{"formula": "BaRhB", "sg": "P4/nmm, no. 129", "xc": "PET-OMat-S (machine-learned potential)", "remark": "without LO-TO splitting", "ω_max(Γ) [cm^-1]": 497}
{"formula": "CrRu2Zn", "sg": "P4/mmm, no. 123", "case": "(110)-oriented surface, 4.1 Å film", "xc": "DFT (PBEsol)", "density of states within about 0.2 eV of the Fermi energy [states/eV per atom]": 0.962}
{"formula": "VPd5Au2", "sg": "I4/mmm, no. 139", "case": "neutral H interstitial (H_i), 32-atom cell, from the pure elements", "xc": "DFT (r2SCAN)", "remark": "doubtful: the cells may be in different spin or electronic states, so their differences needn't come from the stated change", "defect formation enthalpy ΔHf [eV]": -0.3}
{"formula": "Cs2SrMnBr6", "sg": "P-3m1", "case": "neutral Br interstitial, 30-atom cell, from the pure elements", "xc": "DFT (PBEsol)", "defect formation enthalpy ΔHf [eV]": -0.4}